* bare (110) face of tungsten, full inhibitor layer of trimethoxy(propyl)silane (bound by Si(nPr)(OMe)3 → SiC5H13O2* + CH2O* + ½ H2), 1.48 nm² slab cell, inhibitor loading 2.0 molecules/nm²: r²SCAN+rVV10 (remark: this method missed its lab check on layers' densities and losses) mean per-molecule reaction energy (ΔE) -2.35 eV, reaction energy of re-inserting the least stable molecule into the layer -2.11 eV
* the gas-phase reaction BiH2(NEt2) → BiH + HNEt2: PBE0-D3(BJ) (remark: not checked against measurements; spin-orbit coupling is treated only roughly) enthalpy of reaction at 298 K -25.6 kJ mol⁻¹, ΔrS(298 K, 1 bar) 140 J/(mol K)